Simulation summary

YIr3C (Pm-3m); DFT (r2SCAN); net magnetization 0.0 Bohr magnetons per atom
hexagonal SiN (silicon mononitride) (P6$_{3}$/mmc); r²SCAN+rVV10; net magnetization 0.0 Bohr magnetons per atom
hexagonal Ga$_{2}$CdPt$_{3}$ (P6/mmm); DFT (r2SCAN); net magnetization 0.0 Bohr magnetons per atom
orthorhombic Li$_{2}$RbBr$_{3}$ (Immm); r²SCAN+rVV10; net magnetization 0.0 Bohr magnetons per atom